{"compound": "monoclinic Cs3BAs2", "space_group": "C2/c", "method": "HSE06", "ion-clamped dielectric constant": 4.45, "refr. index": 2.11, "Δn": 0.403, "reflectivity below the band gap": 0.127, "clamped-ion polarisability [Å³ per formula unit]": 29.4}
{"compound": "rhombohedral GaIn3O6", "space_group": "R-3", "method": "HSE06", "ion-clamped dielectric constant": 3.98, "refr. index": 2.00, "Δn": 0.028, "reflectivity below the band gap": 0.110, "clamped-ion polarisability [Å³ per formula unit]": 14.5}
{"compound": "orthorhombic LiVO5Te", "space_group": "P212121", "method": "r2SCAN", "ion-clamped dielectric constant": 4.39, "ε0 − ε∞": 11.8, "refr. index": 2.10, "Δn": 0.141, "reflectivity below the band gap": 0.125, "clamped-ion polarisability [Å³ per formula unit]": 13.0}
{"compound": "rhombohedral SrNi2As2O8", "space_group": "R-3", "method": "HSE06", "ion-clamped dielectric constant": 3.39, "refr. index": 1.84, "Δn": 0.051, "reflectivity below the band gap": 0.088, "clamped-ion polarisability [Å³ per formula unit]": 16.6}
{"compound": "Ba3Ca3As4P2", "space_group": "P-62m", "method": "HSE06", "ion-clamped dielectric constant": 7.08, "refr. index": 2.66, "Δn": 0.478, "reflectivity below the band gap": 0.206, "clamped-ion polarisability [Å³ per formula unit]": 58.0}
{"compound": "cubic MoCu2O4", "space_group": "Fd-3m", "method": "HSE06", "ion-clamped dielectric constant": 7.52, "refr. index": 2.74, "Δn": 0.000, "reflectivity below the band gap": 0.217, "clamped-ion polarisability [Å³ per formula unit]": 12.9}
{"compound": "orthorhombic PdBaO2", "space_group": "Cmcm", "method": "r2SCAN", "ion-clamped dielectric constant": 4.48, "ε0 − ε∞": 5.29, "refr. index": 2.12, "Δn": 0.390, "reflectivity below the band gap": 0.128, "clamped-ion polarisability [Å³ per formula unit]": 9.75}
{"compound": "monoclinic NbNa5O5", "space_group": "C2/c", "method": "HSE06", "ion-clamped dielectric constant": 2.72, "refr. index": 1.65, "Δn": 0.083, "reflectivity below the band gap": 0.060, "clamped-ion polarisability [Å³ per formula unit]": 13.3}
{"compound": "rhombohedral MnBaF6", "space_group": "R-3m", "method": "HSE06", "ion-clamped dielectric constant": 2.56, "refr. index": 1.60, "Δn": 0.049, "reflectivity below the band gap": 0.053, "clamped-ion polarisability [Å³ per formula unit]": 9.00}
{"compound": "trigonal TaRuSrO6", "space_group": "P312", "method": "r2SCAN and HSE06", "ion-clamped dielectric constant": 4.43, "ε0 − ε∞": 15.0, "refr. index": 2.11, "Δn": 0.475, "reflectivity below the band gap": 0.127, "clamped-ion polarisability [Å³ per formula unit]": 16.2}
{"compound": "rhombohedral YNb3P6O24", "space_group": "R3", "method": "HSE06", "ion-clamped dielectric constant": 3.04, "refr. index": 1.74, "Δn": 0.034, "reflectivity below the band gap": 0.073, "clamped-ion polarisability [Å³ per formula unit]": 48.1}
{"compound": "cubic CaBa8B6N12", "space_group": "Pm-3m", "method": "HSE06", "ion-clamped dielectric constant": 3.96, "refr. index": 1.99, "Δn": 0.000, "reflectivity below the band gap": 0.110, "clamped-ion polarisability [Å³ per formula unit]": 58.8}
{"compound": "sarcopside-type Ni3P2O8", "method": "HSE06", "ion-clamped dielectric constant": 3.16, "refr. index": 1.78, "Δn": 0.090, "reflectivity below the band gap": 0.078, "clamped-ion polarisability [Å³ per formula unit]": 13.9}
{"compound": "monoclinic Mo2MgBa3O9", "space_group": "C2", "method": "r2SCAN+U and HSE06", "ion-clamped dielectric constant": 5.19, "ε0 − ε∞": 19.2, "refr. index": 2.28, "Δn": 0.055, "reflectivity below the band gap": 0.152, "clamped-ion polarisability [Å³ per formula unit]": 28.1}
{"compound": "monoclinic AgMoS2O8", "space_group": "C2/m", "method": "HSE06", "ion-clamped dielectric constant": 2.94, "refr. index": 1.71, "Δn": 0.047, "reflectivity below the band gap": 0.069, "clamped-ion polarisability [Å³ per formula unit]": 15.1}
{"compound": "monoclinic CrFeO4F", "space_group": "C2/c", "method": "HSE06", "ion-clamped dielectric constant": 4.14, "refr. index": 2.04, "Δn": 0.252, "reflectivity below the band gap": 0.116, "clamped-ion polarisability [Å³ per formula unit]": 11.3}
{"compound": "MgMnHfS4", "space_group": "Imma", "method": "HSE06", "ion-clamped dielectric constant": 5.76, "refr. index": 2.40, "Δn": 0.197, "reflectivity below the band gap": 0.170, "clamped-ion polarisability [Å³ per formula unit]": 21.9}
{"compound": "Ca2ZnAs2", "space_group": "Cmc21", "method": "r2SCAN", "ion-clamped dielectric constant": 9.19, "ε0 − ε∞": 7.31, "refr. index": 3.03, "Δn": 0.037, "reflectivity below the band gap": 0.254, "clamped-ion polarisability [Å³ per formula unit]": 20.7}
{"compound": "orthorhombic AuMgCuO4", "space_group": "Imma", "method": "HSE06", "ion-clamped dielectric constant": 4.42, "refr. index": 2.10, "Δn": 0.668, "reflectivity below the band gap": 0.126, "clamped-ion polarisability [Å³ per formula unit]": 11.9}
{"compound": "monoclinic W2CrNaO8", "space_group": "P2/c", "method": "r2SCAN+U and HSE06", "ion-clamped dielectric constant": 4.16, "ε0 − ε∞": 8.44, "refr. index": 2.04, "Δn": 0.281, "reflectivity below the band gap": 0.117, "clamped-ion polarisability [Å³ per formula unit]": 17.0}
{"compound": "La2Al4O9", "space_group": "Pbam", "method": "HSE06", "ion-clamped dielectric constant": 3.39, "refr. index": 1.84, "Δn": 0.067, "reflectivity below the band gap": 0.087, "clamped-ion polarisability [Å³ per formula unit]": 19.2}
{"compound": "monoclinic ScCu2O4", "space_group": "C2/c", "method": "r2SCAN and HSE06", "ion-clamped dielectric constant": 6.40, "ε0 − ε∞": 8.01, "refr. index": 2.53, "Δn": 0.528, "reflectivity below the band gap": 0.188, "clamped-ion polarisability [Å³ per formula unit]": 10.6}
{"compound": "Gd2Ti2O7", "space_group": "Fd-3m", "method": "HSE06", "ion-clamped dielectric constant": 4.98, "refr. index": 2.23, "Δn": 0.000, "reflectivity below the band gap": 0.145, "clamped-ion polarisability [Å³ per formula unit]": 17.9, "expt.": "Gd2Ti2O7 (Fd-3m): refractive index 2.34 (film, approximate)"}
{"compound": "monoclinic NbRhCa2O6", "space_group": "P21/c", "method": "HSE06", "ion-clamped dielectric constant": 5.38, "refr. index": 2.32, "Δn": 0.039, "reflectivity below the band gap": 0.158, "clamped-ion polarisability [Å³ per formula unit]": 16.6}